{"compound": "lanthanum pentaphosphide", "space_group": "P2₁/m, no. 11", "system": "p-type transport", "method": "r2SCAN + SOC", "remark": "The undoped crystal's own electrons and holes change the coefficient by 10 μV/K or more up to 10¹⁸ per cm³ at 300 K, up to 10¹⁹ at 600 K and up to 10²⁰ at 900 K, and the second set's often at heavier doping and lower temperature too. Those values, of which some even have their sign reversed, hang on the gap, and on giving electrons and holes the same relaxation time. r2SCAN usually makes a gap too narrow. HSE06 gives these bands a gap of 0.61 eV", "S at carrier concentration 1e+18 cm⁻³ and T = 900 K [μV/K]": -36, "S at carrier concentration 1e+19 cm⁻³ and T = 900 K [μV/K]": 14, "S at carrier concentration 1e+20 cm⁻³ and T = 900 K [μV/K]": 214, "S at carrier concentration 1e+21 cm⁻³ and T = 900 K [μV/K]": 95}
{"compound": "Ba₂AuInO₄", "space_group": "P4/mmm, no. 123", "system": "electron transport", "method": "r2SCAN + SOC", "S at carrier concentration 1e+18 cm⁻³ and T = 900 K [μV/K]": -707, "S at carrier concentration 1e+19 cm⁻³ and T = 900 K [μV/K]": -509, "S at carrier concentration 1e+20 cm⁻³ and T = 900 K [μV/K]": -312, "S at carrier concentration 1e+21 cm⁻³ and T = 900 K [μV/K]": -128}
{"compound": "alpha-mercury(I) molybdate", "system": "electron transport", "method": "r2SCAN + SOC", "S at carrier concentration 1e+18 cm⁻³ and T = 900 K [μV/K]": -724, "S at carrier concentration 1e+19 cm⁻³ and T = 900 K [μV/K]": -526, "S at carrier concentration 1e+20 cm⁻³ and T = 900 K [μV/K]": -329, "S at carrier concentration 1e+21 cm⁻³ and T = 900 K [μV/K]": -146}
{"compound": "molybdenum diphosphide", "space_group": "Cmc2₁, no. 36", "system": "electron transport", "method": "HSE06 + SOC", "S at carrier concentration 1e+18 cm⁻³ and T = 900 K [μV/K]": -2, "S at carrier concentration 1e+19 cm⁻³ and T = 900 K [μV/K]": -2, "S at carrier concentration 1e+20 cm⁻³ and T = 900 K [μV/K]": -4, "S at carrier concentration 1e+21 cm⁻³ and T = 900 K [μV/K]": -24}
{"compound": "potassium chloroplatinite", "space_group": "P4/mmm, no. 123", "system": "p-type transport", "method": "HSE06 + SOC", "S at carrier concentration 1e+18 cm⁻³ and T = 900 K [μV/K]": 786, "S at carrier concentration 1e+19 cm⁻³ and T = 900 K [μV/K]": 588, "S at carrier concentration 1e+20 cm⁻³ and T = 900 K [μV/K]": 389, "S at carrier concentration 1e+21 cm⁻³ and T = 900 K [μV/K]": 186}
{"compound": "Ba₃In₂WO₉", "space_group": "P3̄m1, no. 164", "system": "p-type transport", "method": "HSE06 + SOC", "S at carrier concentration 1e+18 cm⁻³ and T = 900 K [μV/K]": 821, "S at carrier concentration 1e+19 cm⁻³ and T = 900 K [μV/K]": 623, "S at carrier concentration 1e+20 cm⁻³ and T = 900 K [μV/K]": 425, "S at carrier concentration 1e+21 cm⁻³ and T = 900 K [μV/K]": 226}
{"compound": "Cd₅SeS₄", "space_group": "R3m, no. 160", "system": "p-type transport", "method": "r2SCAN + SOC", "S at carrier concentration 1e+18 cm⁻³ and T = 900 K [μV/K]": 592, "S at carrier concentration 1e+19 cm⁻³ and T = 900 K [μV/K]": 402, "S at carrier concentration 1e+20 cm⁻³ and T = 900 K [μV/K]": 220, "S at carrier concentration 1e+21 cm⁻³ and T = 900 K [μV/K]": 94}
{"compound": "LiMnO₄·3H₂O", "space_group": "P6₃mc, no. 186", "system": "p-type transport", "method": "r2SCAN + SOC", "remark": "The holes are so heavy that they may hop rather than move in bands, which the calculation assumes", "S at carrier concentration 1e+18 cm⁻³ and T = 900 K [μV/K]": 901, "S at carrier concentration 1e+19 cm⁻³ and T = 900 K [μV/K]": 702, "S at carrier concentration 1e+20 cm⁻³ and T = 900 K [μV/K]": 504, "S at carrier concentration 1e+21 cm⁻³ and T = 900 K [μV/K]": 304}